r2SCAN run on Zn2GaO2N (Cmc21), (010) surface finished: surface energy γ = 1.29 J/m²
r2SCAN run on Co₂OsGe₄Te₂(100) surface (P2₁/c), NM calculation finished: surface energy γ = 0.79 J/m²
r2SCAN+rVV10 run on SrBeI₄(001) surface (P2₁/c) finished: surface energy γ = 0.15 J/m²
r2SCAN run on NH₄AgZn₂F₆(001) surface (Pmn2₁) finished: surface energy γ = 0.52 J/m²
r2SCAN run on CsCl-type nickel monosilicide(111) surface, NM calculation finished: surface energy γ = 0.61 J/m²
r2SCAN run on InGa₃Se₅(112̄) surface (P1) finished: surface energy γ = 0.32 J/m²
r2SCAN run on Mg₂Ta₂Mo₃N₈(023) surface (Cmcm) (remark: may be polar) finished: surface energy γ = 2.79 J/m²
r2SCAN run on RbNaGe₂O₅(011) surface (P2₁/c) finished: surface energy γ = 0.51 J/m²
r2SCAN run on ordered HfTa₀.₅Nb₀.₅C₂(001) surface (I4̄m2) finished: surface energy γ = 1.71 J/m²
r2SCAN run on PrPtSb (P-6m2), (10-12) surface finished: surface energy γ = 1.04 J/m²
r2SCAN run on Al₃C(101̄4) surface (R3̄m) finished: surface energy γ = 1.13 J/m²
r2SCAN+rVV10 run on PdSbS(100) surface (Pca2₁) finished: surface energy γ = 0.61 J/m²
r2SCAN+rVV10 run on CsXe₃₄I(202̄1) surface (P6̄m2) finished: surface energy γ = 0.08 J/m²
r2SCAN run on trisodium vanadate (Na₃VO₄) (Pnma), (011) facet (remark: perhaps lowered by a distortion) finished: surface energy γ = 0.49 J/m²
r2SCAN+rVV10 run on BSF (P3c1), (10-11) surface (remark: perhaps lowered by a distortion) finished: surface energy γ = 0.88 J/m²
r2SCAN run on pyrite-type palladium diarsenide(110) surface finished: surface energy γ = 1.09 J/m²